Computed values

Ga(NH2)F2 (C2/m, no. 12) by r2SCAN+rVV10 => net spin moment 0.00 Bohr magnetons per atom
HfTaCN (R3m) by phonons alone in r2SCAN, at 300 K => electron MFP at 300 K from r²SCAN 4.0 nm
LiMg2Zn3 (P63/mmc, no. 194) by r2SCAN, from the optical spectrum => free-carrier plasma frequency ωp 6.44 eV
GaTeCl (P3m1, no. 156) by a calculation of effective masses (r2SCAN on HSE06+D3's structure, without spin-orbit coupling) => mean hole effective mass mh* 0.66 m_0, electron effective mass for density of states calculations 1.92 m_0, lightest principal electron mass 0.30 m_0, electron effective mass in the heaviest direction 1.57 m_0, splitting between the lowest and next conduction bands at the conduction band minimum 1.62 eV, hole density-of-states effective mass 1.43 m_0